{"formula": "Ca3AgO4", "sg": "Pm-3m", "xc": "r²SCAN", "450 nm reflectance [%]": 4, "550 nm reflectance [%]": 1, "633 nm reflectance [%]": 14, "650 nm reflectance [%]": 25}
{"formula": "Zr2Rh12Si7", "sg": "P-3", "xc": "r²SCAN", "450 nm reflectance [%]": 52, "550 nm reflectance [%]": 57, "633 nm reflectance [%]": 58, "650 nm reflectance [%]": 58}
{"formula": "ScZn11Al", "sg": "C2/m", "xc": "r²SCAN", "450 nm reflectance [%]": 71, "550 nm reflectance [%]": 68, "633 nm reflectance [%]": 66, "650 nm reflectance [%]": 65}
{"formula": "Cu2AuZn3", "sg": "Cmmm", "xc": "r²SCAN", "450 nm reflectance [%]": 59, "550 nm reflectance [%]": 67, "633 nm reflectance [%]": 73, "650 nm reflectance [%]": 76}